Task: estimate the r2SCAN ΔSCF on r2SCAN+rVV10 geometries result for an N atom (in C10H24N3W; bonded to 2 C and W) of the adsorbed product of the step O-H* + W(NtBu)2(NMe2)2 → O-W(NtBu)2(NMe2)* + HNMe2 on α-cristobalite SiO2(101) with 4.9 single silanols per nm² (coverage 0.61 per nm²) (remark: not checked against measurements; the product may have lower forms).
Answer: core-level N 1s binding-energy shift (relative to N bonded to 2 C and W in gaseous W(NtBu)2(NMe2)2) 0.77 eV, initial-state part of the N 1s shift (relative to N bonded to 2 C and W in gaseous W(NtBu)2(NMe2)2) 1.32 eV and final-state (screening) part of the N 1s shift (relative to N bonded to 2 C and W in gaseous W(NtBu)2(NMe2)2) -0.55 eV

Task: estimate the r2SCAN+rVV10 result for HCl adsorbed on hydroxylated β-Ga2O3(010), with 5.8 terminal OH and 5.8 bridging OH per nm² (coverage 0.73 per nm², intact) (remark: at best metastable, as a reacted form is lower in r2SCAN+rVV10).
Answer: adsorbate charge state from Bader charge analysis (net charge, electron gain negative) -0.08 e and change in vacuum level on adsorption 0.60 eV

Q: What does r2SCAN+rVV10 give for anatase TiO2 with 1 Sn for Ti in 16 formula units (stress-free, space group P-4m2) (remark: not checked against measurements)?
A: The proportion of the valence band edge derived from oxygen states is 0.97 and the fractional contribution of titanium to the conduction band edge is 0.97.

Task: estimate the r²SCAN result for an O atom (bonded to 4 In; 3.03 Å from the defect) at an O vacancy (charge 0; the missing O was bonded to 2 In and 1 Ga; nearest metals Ga at 1.8 Å, In at 1.8 Å, In at 2.7 Å, Ga at 2.9 Å and Zn at 3.3 Å) in reduced-density amorphous InGaZnO₄ (ρ = 5.53 g cm⁻³) (remark: not checked against measurements; a learned potential made the glass; with the core hole its sign may differ).
Answer: initial-state O 1s binding energy relative to the average for oxygen in the defect-free film -0.10 eV and initial-state O 1s core-level binding energy shift relative to the same atom in the defect-free structure 0.12 eV

Q: What does RPBE + defect scattering theory give for off-center Cl on the Mo site in Al₅Mo (R-3c) (remark: not checked against measurements)?
A: The Δρ_0,avg/c in the dilute limit is 68.4 μΩ cm per at.%.

Q: What does RPBE give for O at the (10-11)[1-210] symmetric tilt grain boundary in hcp Ti (one solute atom per 0.78 nm²) (remark: only its sign in r2SCAN was checked against measurements; the host has moments that may be an artifact)?
A: The Δ(2γ_int) per solute atom in the Rice-Wang model, solute at its most stable site on either fracture surface (negative = embrittling) is -0.34 eV.

Task: estimate the LAK on r2SCAN geometries result for an O atom (of a hydroxyl; neighbours Ga at 1.88 Å (which has 4 O), Zn at 2.05 Å (5 O), Zn at 2.24 Å (5 O); H at 1.010 Å; 1.01 Å from the defect) at interstitial H (charge +1; as a hydroxyl; nearest metals Zn at 2.3 Å, Ga at 2.4 Å, Ga at 2.7 Å, Zn at 2.8 Å and Zn at 3.2 Å) in amorphous indium gallium zinc oxide with an atomic ratio of In:Ga:Zn = 1:1:4 (remark: such values missed their lab check; a learned potential made the glass; includes a lasting rearrangement of the glass; the sign means little, as η is near 1).
Answer: ¹⁷O quadrupolar coupling constant C_Q -4.71 MHz and quadrupolar asymmetry parameter η_Q 0.81

Q: What does PBE0-D3(BJ)//ωB97X-D3(BJ) give for the gas-phase dissociative electron attachment e⁻ + As(O)H2 → As(O)H⁻ + H (remark: not checked against measurements)?
A: The 0 K thermochemical threshold energy is 0.34 eV.